Calculated properties

Task: estimate the PBE result for monoclinic intermetallic RuCo5 (space group P2/m, monoclinic) (+1% uniaxial strain along [010]).
Answer: maximum distance from Co to its first-shell neighbors 2.573 angstrom and mean lateral strain ε_lat -0.303 %

Task: estimate the PBEsol result for CoNi3Si8 (space group Pmmm).
Answer: maximum distance from Co to its first-shell neighbors 2.310 angstrom